{"compound": "InGe2As", "space_group": "Pmn21", "method": "r2SCAN+rVV10", "bulk modulus [GPa]": 63}